PBEsol on r2SCAN+rVV10 geometries predicts that an isolated slab with 6 metal-atom layers built from bulk ferroelectric Pca21 Hf0.5Zr0.5O2 in the (011) orientation (polar axis: c, ordering: alternate Hf and Zr planes, cell area: 37 Å², adsorbed per face: 3 H2O/cell, positive-to-negative face transfer: 1 H⁺/cell) (remark: not checked against measurements) has an E_surf (mean of both faces, relative to the crystal and free H2O at 0 K) of -0.24 J m-2, an E_form from bulk monoclinic P21/c and free molecular H2O at 0 K of -38.3 meV per cation, a parent-crystal ΔE vs. bulk monoclinic (P21/c) of 55.2 meV per cation and a reaction energy per cell of the bare film taking up H2O (negative when exothermic) of -9.313 eV.
rev-vdW-DF2//r2SCAN+rVV10 predicts that the etch step (*Ge)2GeCl2 + HCl(g) → (*Ge)GeCl3 + *GeH (HCl breaking the Ge-Ge back bond; once the site has reacted with 1 Cl2) on Cl-terminated Ge(100)-(2×1), one Cl per dimer atom (1.28 nm² surface cell) (remark: not checked against measurements; includes the strain of a crowded layer) has an adsorption energy E_ads prior to reaction, with negative values for exothermic adsorption of -0.14 eV and a reaction energy from the separated reactants to the product of -0.38 eV.